Computed values

crystal & space group & method & energy of formation [eV per atom] \\
\hline
Y2Rh4Al3Ga & Amm2 & PET-MAD-S 1.6 (machine-learned potential) & -0.9 \\